- V4Au in I4/m, on the lattice of Ta4Au: PBEsol+DMFT largest lasting moment of a d shell in the paramagnet 0.691 μB, largest instantaneous moment of a d shell 2.148 μB, mass enhancement of the quasiparticles 1.731
- RuPd3 in Pm-3m: r²SCAN lowest optical phonon at the zone centre (negative if imaginary) 155.5 cm⁻¹, electron-phonon coupling constant λ 0.387, electrons' mean free path at 300 K 6.131 nm